Computed values

[r2SCAN] Rh1 Si1 [Pnma, no. 62], Ge solute, rich limits from the elemental reference phases or the onset of spontaneous vacancy formation, neglecting secondary compound phases (remark: this method missed its lab check): equilibrium activation energy for diffusion by the Si vacancy mechanism, relative to its most stable site (Rh-rich limit) = 2.36 eV, Si-rich equilibrium activation enthalpy of diffusion via V_Si, with its most stable site as the zero of energy = 4.05 eV